RPBE+D4 run on interfacial Mg in a coherent heterostructure of Cu(111) and two h-BN layers, one solute per 0.66 nm² of interface, lattice-matched at 1:1 surface cells with a 0° twist, mismatch strain of 0.7% and 0.7% taken up by BN (remark: the same calculation in r2SCAN missed its lab check; an idealized interface, with no sites tried inside the BN; its dispersion energy is unsure; its electronic state is unsure; includes a transfer of charge that parted faces wouldn't have) finished: Rice-Wang embrittlement energy per solute atom, signed negative for embrittlers and positive for cohesion enhancers, solute ending up on the BN fracture surface = 1.52 eV
rev-vdW-DF2 on r2SCAN+rVV10 geometries run on one Ca atom on free-standing pristine monolayer GaS (remark: the same calculation in r2SCAN+rVV10 missed its lab check) finished: binding energy at the most stable site, relative to the free atom (positive = bound) = 1.59 eV, transition-state energy for penetration relative to the free atom = 0.88 eV
DFT (r2SCAN) run on monoclinic gallium(III) oxide, sulfur replacing oxygen adjacent to magnesium replacing gallium, charge state +3, 6-fold coordinated Ga site and 3-fold coordinated O site, C1 symmetry finished: mean S–O distance (defect S to 2 O neighbours) = 1.604 Å, net integrated spin magnetization = 0 μB
optB88-vdW//rev-vdW-DF2 run on the reaction NiCp2* + H* → Ni(Cp)* + CpH* on Al-terminated Ni2Al3(10-11) (remark: this method puts whole depositions too far uphill) finished: reaction energy at infinite separation of the adsorbed species = -2.99 eV
ωB97X-D3(BJ) run on gaseous MgPh2⁺, doublet, cation of: diphenylmagnesium finished: zero-point energy = 4.928 eV
hybrid DFT (HSE06) run on hafnon (hafnium silicate), copper replacing hafnium, spin-2 center in the +1 charge state, symmetry close to C1 (remark: a lower, rearranged state exists) finished: combined contribution of all copper atoms to the net spin magnetisation = 1.07 electrons, combined contribution of all hafnium atoms to the net spin magnetisation = -0.02 electrons, combined contribution of all oxygen atoms to the net spin magnetisation = 2.97 electrons, combined contribution of all silicon atoms to the net spin magnetisation = -0.02 electrons
ωB97M-V//ωB97X-D3(BJ) run on gas-phase ligand exchange Pt(acac)2 + Al(CH3)2Cl → Pt(acac)Cl + Al(acac)(CH3)2, acac: acetylacetonate (remark: not checked against measurements) finished: H(products) − H(reactants) at 298 K = 12.7 kJ mol⁻¹, reaction free energy ΔG at 100 °C and 1 bar = -2.6 kJ mol⁻¹, reaction free energy ΔG at 200 °C and 1 bar = -7.0 kJ mol⁻¹, reaction free energy ΔG at 300 °C and 1 bar = -11.6 kJ mol⁻¹, reaction free energy ΔG at 400 °C and 1 bar = -16.2 kJ mol⁻¹
DD-RSH-CAM run on InAl7N8 (Cm), Re on In's site, an ordered alloy finished: luminescence band width at 300 K for capture of a hole by the defect with charge +1 = 0.60 eV
r2SCAN+rVV10 run on 5-coordinated surface site of ScF3 (100), ligand transfer F* + SiCl(CH3)3 → Cl* + SiF(CH3)3, which hands Cl to a top Sc atom (originally bonded to 5 F), 1.62 nm² slab cell (remark: this method missed its lab check on barriers) finished: activation energy from the adsorbed state = 0.71 eV, transition-state energy vs. reactants at infinite separation = -0.38 eV, activation energy of the reverse reaction, measured from the adsorbed products = 0.86 eV
RPBE//r2SCAN+rVV10 run on fluorinated In2O3(111) surface of the bixbyite phase at a F coverage of 3.4 nm⁻², ligand transfer F* + Al(CH3)3 → CH3* + AlF(CH3)2, which hands CH3 to a top In atom (originally bonded to 3 O and 3 F; already with 2 CH3 in place of as many F; already 2.7 Å from its original site), 1.78 nm² slab cell (remark: r2SCAN+rVV10 missed its lab check on barriers; a higher saddle may lie on the way) finished: transition-state energy vs. reactants at infinite separation = -0.20 eV
DFT-PBEsol run on cubic AlZr3 (Pm-3m, No. 221), random substitution of aluminum by zirconium, Al-site fraction 23%, overall site fraction 5.8/100 finished: density = 6.29 g/cm^3, volumetric strain with respect to the ideal crystal with an equal number of sites (error bar of at least 0.5 percentage points) = 2.7 %
DFT (r2SCAN) run on zinc-blende ZnSe (F-43m, No. 216), carbon replacing selenium, defect charge of -2 finished: radial distance R of the 4 nearest Zn atoms from C = 1.95 Å, radial force constant kr between C and each of its 4 nearest Zn neighbours = 10.2 eV/Å²
r2SCAN+rVV10 run on alpha-cristobalite SiO2 (101) surface carrying 4.9 × 10¹⁴ single silanols/cm², band of the rock of CH2 bonded to two C (the highest in wavenumber of 5 such; one mode per cell) at the reacting site after the step O-H* + Ir(EtCp)(cod) → O-Ir(cod)* + EtCpH (cod = 1,5-cyclooctadiene), 1.6 nm² per periodic cell (remark: not checked against measurements; the product may have lower forms) finished: per-cell infrared absorption intensity for light polarized normal to the surface = 0.1 km/mol
LAK on r2SCAN geometries run on Ti-doped Zn2SnO4 (P4122) with 6.25% of the Sn sites substituted (7.7×10²⁰ cm⁻³), periodically doped with neutral impurities, r2SCAN cell parameters from before doping, excluding SOC (remark: not checked against measurements) finished: host-band free-carrier density normalised to the dopant density = 0.00
PBEsol on HSE06 geometries run on 4H-silicon carbide, silver interstitial defect, 4H polytype, charge 0, spin 1/2, about Cs symmetry, nucleus: Ag with 5 C at 2.00 to 2.44 Å and 5 Si at 2.15 to 2.46 Å, part of the defect, 2.15 Å from the atom with the most spin (remark: transition-metal guests' couplings missed their lab check; this charge is never the stable one) finished: isotropic ¹⁰⁷Ag hf constant = 6.02 MHz, anisotropic ¹⁰⁷Ag hyperfine constant b (A∥ = a + 2b) = -3.77 MHz
r2SCAN on r2SCAN+rVV10 geometries run on amorphous Na2Si2O5, one Ar atom (remark: not checked against measurements; a learned potential made the glass) finished: median activation energy of permeability for 5 model cells (peak of the lowest-barrier path across the glass, gas-phase reference) = 1.89 eV, median of ETS − E_min for diffusion over 5 cells (TS: highest point of the easiest path through the glass, min: lowest-energy site) = 1.59 eV
hybrid DFT (HSE06) run on missing As atom near the Al2O3/GaAs(001) interface, As-terminated on the GaAs side, d = 0.7 Å from interface 1 on the GaAs side, upper GaAs (001) face with As termination contacting Al2O3, 2×Al + 2×Ga coordination (remark: one site in one model; one charge is only metastable; includes a wider rearrangement of the stack; the defect moves or rebonds away from this site; the carrier is trapped on other atoms nearby; this method missed its lab check) finished: Fermi level position above the GaAs VBM where the stable charge state changes between -1 and -2 = 1.57 eV, trap depth below the GaAs conduction band edge, -1/-2 transition = -0.33 eV, (-1/-2) charge transition level above the VBM of amorphous Al2O3 = 5.56 eV, thermodynamic transition level (-1/-2), energy below the conduction band minimum of amorphous Al2O3 = -0.12 eV
LAK on r2SCAN geometries run on amorphous In-Ga-Zn oxide (In:Ga:Zn = 2:1:3), O atom (bonded to 1 In and 2 Ga; 3.31 Å from the defect) at interstitial H (charge -1; as a hydroxyl; nearest metals Zn at 2.3 Å, Zn at 2.4 Å, Ga at 2.7 Å, Zn at 2.9 Å and Ga at 3.0 Å) (remark: such values missed their lab check; a learned potential made the glass; it may ionize in a larger cell; metals trap two of the electrons, and in HSE06 such forms are almost never as stable as charge +1) finished: electric quadrupole coupling constant C_Q of the O-17 nucleus = 4.59 MHz
r2SCAN on r2SCAN+rVV10 geometries run on hydroxylated w-ZnO(0001) with a bridging OH coverage of 5.6 nm⁻², surface Zn atom (bonded to 4 O; 1.3 Å below the adsorbate-free surface's top heavy atom; one of 3 alike) beside intact adsorbed Mo(CO)6, adsorbed at an areal density of 0.92/nm² (remark: the slab has an unscreened polarization field; a bond of the surface opens) finished: Bader charge on Zn in the ground state = 1.30 e, Bader atomic charge q(Zn) in the core-hole final state, hole charge counted = 1.89 e, spread of the Zn 2p3/2 initial-state shifts across like atoms (highest minus lowest) = 0.07 eV
DFT (r2SCAN) run on In-Zn-O in the amorphous phase (In:Zn at. ratio 1:3), Zn atom (bonded to 4 O and 1 H; to 5 O without the defect; 2.04 Å from the defect) at an O vacancy holding one H (charge +1; as H on metal; the missing O was bonded to 1 In and 3 Zn; nearest metals Zn at 1.7 Å, Zn at 2.2 Å, In at 2.2 Å, Zn at 2.5 Å and Zn at 3.2 Å) (remark: not checked against measurements; a learned potential made the glass; without the cell's charged background, about 0.2 eV higher per unit of positive charge; with the core hole its sign may differ) finished: ΔEB(Zn 1s, initial state) with respect to the pristine-film Zn average = 0.14 eV, initial-state ΔBE(Zn 1s) vs. the same atom without the defect = 0.54 eV
rev-vdW-DF2 run on pristine Rh(111), ordered monolayer of the carboxylic acid C11H5F17O2 (R-COOH → RCOO* + ½ H2, R = 1H,1H,2H,2H-perfluorodecyl), surface density 2.68 molecules per nm², 1 in each cell finished: gauche defect count of the molecular tails = 1 per cell, average number of bonds formed with the substrate = 2 per molecule, average O–Rh bond length (molecule–surface) = 2.08 Å
DFT (r2SCAN) run on an O vacancy with added N near the interface of Si4O5N2 on Si(001), 0.3 Å into the amorphous Si4O5N2 from interface 1 (remark: one site in one model; one charge is only metastable; the same calculation in HSE06 missed its lab check) finished: thermodynamic transition level ε(+1/0) relative to the Si valence band maximum = -0.32 eV
r2SCAN + Landauer transport run on Cl-doped Σ5 (210)[001] symmetric tilt grain boundary in bcc W, sitting substitutionally on W positions, solute excess counted as 1.11 solute atoms per nm² (remark: this method missed its lab check on pure metals' clean boundaries; may not be converged) finished: added area-specific resistance vs. the undoped boundary = -0.010 fΩ m², ASR (area-specific resistance) = 1.40 fΩ m², mean electron reflectance = 54.4 %, Landauer conductance per unit area = 0.3886 ×10¹⁵ S/m²
PBE0-D3(BJ)/SMD//B3LYP-D4 run on the aqueous cleavage of the Ga-As bond of Ga(OH)2(H2O)-AsH2 (a cluster model of GaAs) by water, 3 further explicit waters, in pure water, hydrolysis (remark: this method missed its lab check; the metal has fewer neighbors than in many solids, so may react far more easily than its film; the metal may hold too few waters; ωB97M-V's barriers on metals are below measured ones) finished: Gibbs free energy of activation ΔG‡ at 25 °C for the greatest climb from the reactants or any previously reached minimum = 65.4 kJ mol⁻¹, common logarithm of the transition-state theory (TST) rate per bond per second in pure water at 25 °C = 1.3
DD-PBE0 on HSE06 geometries run on anatase (titanium dioxide), manganese replacing titanium, charge +1, spin 2, about Cs symmetry, nucleus: O with 1 Mn at 1.84 Å and 2 Ti at 1.95 to 1.99 Å, 1.84 Å from the atom with the most spin (remark: a lower, rearranged state exists; a state with opposed spins is lower; the ground state is unsure) finished: a_iso(¹⁷O) = 1.41 MHz, A_dip(¹⁷O) (A∥ = A_iso + 2A_dip) = 2.69 MHz, ¹⁷O NQCC = -4.07 MHz, ∫(ρ↑ − ρ↓) dV over the atom's Voronoi cell = 0.029 electrons
HSE06 ΔSCF run on amorphous HfO2 on amorphous InGaZnO4, O atom (bonded to 3 Hf at 2.04 to 2.13 Å; 2.7 Å from the defect's centre; 1.7 Å into the amorphous HfO2 from the interface) at an O vacancy with added H (charge +3; 2.7 Å into the amorphous HfO2 from the interface) in a stack (remark: atoms' shifts narrowly missed their lab check; one small model of the interface; includes a wider rearrangement of the stack; atoms move off their sites; the passivant doesn't stay bonded at the defect) finished: O 1s chemical shift relative to the same atom in the absence of the defect = 0.65 eV
r2SCAN+rVV10 run on clean InN(10-10) surface, reaction NH2N(CH3)2(g) → NH2* + N(CH3)2* (dissociative adsorption; NH2 goes to the In atom and N(CH3)2 to the N atom) at two bonded surface atoms (bare In and bare N), in-plane supercell area 1.61 nm² (remark: a carrier lies partly on the slab's underside) finished: net Bader charge of the reacting In atom at the saddle point = 1.54 e
DD-r2SCAN run on zinc-blende gallium phosphide, tantalum replacing gallium, total spin moment of 1 μB in the +1 charge state and 2 μB in the 0 charge state (remark: such values missed their lab check) finished: emission FWHM at 0 K for electron capture in charge state +1 = 0.14 eV, luminescence band width at 0 K for capture of a hole by the defect with charge 0 = 0.13 eV
DFT (r2SCAN) run on Ga-Zn-O in the amorphous phase (Ga:Zn at. ratio 1:5), O atom (of a hydroxyl; neighbours Zn at 2.00 Å (which has 4 O), Zn at 2.01 Å (4 O), Zn at 2.04 Å (4 O); H at 0.975 Å; 0.98 Å from the defect) at interstitial H (charge -1; as a hydroxyl; nearest metals Zn at 2.2 Å, Zn at 2.4 Å, Zn at 2.4 Å, Zn at 2.4 Å and Zn at 2.8 Å) (remark: such values missed their lab check; a learned potential made the glass; it may ionize in a larger cell; metals trap two of the electrons, and in HSE06 such forms are almost never as stable as charge +1; includes a lasting rearrangement of the glass) finished: electric quadrupole coupling constant C_Q of the O-17 nucleus = -5.67 MHz, quadrupolar asymmetry = 0.09
DFT (r2SCAN) run on cubic nickel monoaluminide (NiAl) (Pm-3m, No. 221), iodine interstitial defect, alternative low-energy site, I replacing and ejecting Al, coordinated by 8 Ni and 7 Al, with one Al_Ni antisite, off-site Ni host atoms, 0.19 Å from closest ideal Al position finished: ħω_min of the three I normal modes (frozen host) = 15 meV, I vibrational energy ħω (middle of three modes, frozen host lattice) = 15 meV, ħω_max of the three I modes (fixed host) = 17 meV
rev-vdW-DF2 run on midway stacking between AbBcBbA BcCaCcB and AbBcBbA CaAbAaC of a parallel MoSi2N4 bilayer, biaxial strain of -4%, stacking sequence read from the bottom up, capital letters denote anions (remark: not checked against measurements) finished: relative stacking energy (reference: AbBcBbA BcCaCcB) = 8.27 meV per unit cell, vdW gap d_vdW (atomic plane to atomic plane) = 3.054 Å
PBEsol on r2SCAN geometries run on W-site Ag in amorphous W39Si23N38, mean value over the sites sampled (remark: not checked against measurements; a learned potential made the glass) finished: substitution energy relative to bulk Ag and bulk W = 1.22 eV